DFT results

Crystal  Case  Method  Remark  std. dev. over sites, vertical level vs. VBM, 0 → +1 [eV]  std. dev. over sites, vertical level vs. VBM, 0 → -1 [eV]  std. dev. over sites, vertical level vs. VBM, -1 → 0 [eV]
amorphous HfSiO4  H on O's site  HSE06  this method missed its lab check; a learned potential made the glass  1.04  0.22  0.96